Calculated properties

HSE06+D3(BJ) run on InSbSeTe₂ (space group C2/m, No. 12), +2% uniaxial strain along [010] finished: energy difference ΔE with respect to the unstrained lattice = 2.112 meV per atom, uniaxial stress (tension positive) = 1.204 GPa
AM05 run on Ga3AlPAs3 (space group P3m1), +2% biaxial strain in the (0001) plane finished: energy difference ΔE with respect to the unstrained lattice = 8.606 meV per atom, avg. in-plane stress (+ = tension) = 3.132 GPa
PBEsol run on Mg₅CaP₄ (space group P3̄m1, No. 164), +2.4% biaxial strain in the (0001) plane, other dimensions held finished: energy difference ΔE with respect to the unstrained lattice = 11.39 meV per atom, avg. in-plane stress (+ = tension) = 3.574 GPa
r²SCAN run on SiGeN₂O (space group P1, No. 1), +0.75% biaxial strain in the (001) plane finished: energy difference ΔE with respect to the unstrained lattice = 1.055 meV per atom, avg. in-plane stress (+ = tension) = 1.851 GPa
HISS run on Sn₂Pb₃Se₄Te (space group R3m, No. 160), +6.75% shear strain between [0001] and [1-100] (remark: doubtful: the cells may differ in a second way, such as a distortion that only some of them made, so their differences needn't come from the stated change) finished: energy difference ΔE with respect to the unstrained lattice = 11.86 meV per atom, shear stress τ = 2.384 GPa
rVV10 run on TeAsCl (space group P6₃mc, No. 186), -1.2% uniaxial strain along [1-100] finished: energy difference ΔE with respect to the unstrained lattice = 0.719 meV per atom, uniaxial stress (tension positive) = -0.696 GPa
r²SCAN run on ordered Sc₀.₂₅Ga₀.₂₅Al₀.₅N (space group Cmmm, No. 65), +1.2% uniaxial strain along [100] finished: energy difference ΔE with respect to the unstrained lattice = 1.593 meV per atom, uniaxial stress (tension positive) = 4.662 GPa
r²SCAN run on rock-salt ZnO, +1% uniaxial strain along [001] finished: energy difference ΔE with respect to the unstrained lattice = 0.416 meV per atom, uniaxial stress (tension positive) = 1.358 GPa
PET-OMat-S (machine-learned potential) run on Ga₂InP₂As (space group I4̄m2, No. 119), +3.6% biaxial strain in the (001) plane finished: energy difference ΔE with respect to the unstrained lattice = 17.60 meV per atom, avg. in-plane stress (+ = tension) = 3.234 GPa
PET-MAD-S 1.6 (machine-learned potential) run on C15 Co₂Ti (space group Fd3̄m, No. 227), +3% biaxial strain in the (110) plane finished: energy difference ΔE with respect to the unstrained lattice = 22.03 meV per atom, avg. in-plane stress (+ = tension) = 9.380 GPa
PBEsol run on Sn₃HfO₈ (space group P4̄m2, No. 115), -0.5% uniaxial strain along [001] finished: energy difference ΔE with respect to the unstrained lattice = 0.142 meV per atom, uniaxial stress (tension positive) = -0.655 GPa
PET-OMAD-S (machine-learned potential) run on CrB-type VB, -1.6% uniaxial strain along [010] finished: energy difference ΔE with respect to the unstrained lattice = 3.947 meV per atom, uniaxial stress (tension positive) = -9.170 GPa
GFN1-xTB (tight binding) run on 3R-MoS₂, +1% uniaxial strain along [0001] (remark: doubtful: it relaxed to a cell whose proportions differ from the given one's by over 8%) finished: energy difference ΔE with respect to the unstrained lattice = 0.382 meV per atom, uniaxial stress (tension positive) = 0.658 GPa
PBE0+SOC run on ordered Ga₀.₅In₀.₅As₀.₅Sb₀.₅ (space group P3m1, No. 156), -0.75% biaxial strain in the (11-20) plane finished: energy difference ΔE with respect to the unstrained lattice = 1.370 meV per atom, avg. in-plane stress (+ = tension) = -0.994 GPa
rev-vdW-DF2 run on Hg₂GeTe₄ (space group I4̄, No. 82), +3.38% shear strain between [001] and [100] finished: energy difference ΔE with respect to the unstrained lattice = 2.046 meV per atom, shear stress τ = 0.573 GPa
PET-MAD-S 1.6 (machine-learned potential) run on CsRbPb2STe2 (space group Cm), +1.8% shear strain between [001] and [010] finished: energy difference ΔE with respect to the unstrained lattice = 0.260 meV per atom, shear stress τ = 0.121 GPa
r²SCAN run on zinc-blende BP, +1% uniaxial strain along [110] finished: energy difference ΔE with respect to the unstrained lattice = 1.374 meV per atom, uniaxial stress (tension positive) = 3.917 GPa
PET-MAD-S 1.6 (machine-learned potential) run on ordered GaP₀.₈Sb₀.₂ (space group Imm2, No. 44), +1% biaxial strain in the (100) plane finished: energy difference ΔE with respect to the unstrained lattice = 2.106 meV per atom, avg. in-plane stress (+ = tension) = 1.522 GPa
PET-OMAD-S (machine-learned potential) run on IrO₂ (space group P4₂/mnm, No. 136), -3.6% biaxial strain in the (110) plane finished: energy difference ΔE with respect to the unstrained lattice = 67.61 meV per atom, avg. in-plane stress (+ = tension) = -31.02 GPa
non-SCC DFTB (tight binding) run on α-quartz SiO2 (space group P3221), +4.5% shear strain between [1-100] and [0001] finished: energy difference ΔE with respect to the unstrained lattice = 3.961 meV per atom, shear stress τ = 2.335 GPa
PBEsol run on Cs2SrF4 (space group I4/mmm), +0.5% biaxial strain in the (001) plane finished: energy difference ΔE with respect to the unstrained lattice = 0.254 meV per atom, avg. in-plane stress (+ = tension) = 0.343 GPa
GFN1-xTB (tight binding) run on SiC (space group P6̄m2, No. 187), +0.5% uniaxial strain along [11-20] finished: energy difference ΔE with respect to the unstrained lattice = 0.426 meV per atom, uniaxial stress (tension positive) = 1.710 GPa
PBEsol run on AuAgY₂Ca₂Te₆ (space group Amm2, No. 38), -1% biaxial strain in the (001) plane finished: energy difference ΔE with respect to the unstrained lattice = 1.350 meV per atom, avg. in-plane stress (+ = tension) = -0.780 GPa
r2SCAN+D3(BJ) run on Bi₂S₂Te (space group C2/m, No. 12), +0.75% uniaxial strain along [100] finished: energy difference ΔE with respect to the unstrained lattice = 0.295 meV per atom, uniaxial stress (tension positive) = 0.446 GPa